When H atom loss from gaseous Re(O)H to form ReO is calculated with r2SCAN-D4//ωB97X-D3(BJ) (remark: not checked against measurements; a ground state's spin is unsure; lacks the spin-orbit correction), the bond dissociation energy at 0 K is 3.24 eV.
We ran CCSD(T)//ωB97X-D3(BJ) on the reaction GeH(NH2)2(g) → GeH(NH2)(g) + NH2(g) (remark: not checked against measurements) and found that its bond dissociation energy at 0 K is 1.82 eV.
When O atom loss from gaseous RuO2Br2 to form RuOBr2 is calculated with PBE0-D3(BJ)//ωB97X-D3(BJ) (remark: not checked against measurements; a ground state's spin is unsure), the bond dissociation energy at 0 K is 3.73 eV.
When the gas-phase dissociation SnCl4(NMe3) → SnCl4 + NMe3 is calculated with r2SCAN-D4//ωB97X-D3(BJ) (remark: not checked against measurements), the bond dissociation energy at 0 K is 0.80 eV.
We ran CCSD(T)//ωB97X-D3(BJ) on the reaction Ni(CO)2(PH3)(g) → Ni(CO)2(g) + PH3(g) (remark: not checked against measurements; some of this molecule's thresholds have a large triples correction) and found that its bond dissociation energy at 0 K is 1.22 eV.
When O atom loss from gaseous CuO2 to form CuO is calculated with B2GP-PLYP-D3(BJ)//ωB97X-D3(BJ) (remark: not checked against measurements; the double hybrid and the other functionals disagree; a ground state's spin is unsure), the bond dissociation energy at 0 K is 1.70 eV.
We ran PBE0-D3(BJ)//ωB97X-D3(BJ) on H atom loss from gaseous SiHI to form SiI (remark: not checked against measurements) and found that its bond dissociation energy at 0 K is 2.89 eV.
We ran CCSD(T)//ωB97X-D3(BJ) on the gas-phase dissociation InMe2(OMe) → InMe2 + OCH3 (remark: not checked against measurements) and found that its bond dissociation energy at 0 K is 3.49 eV.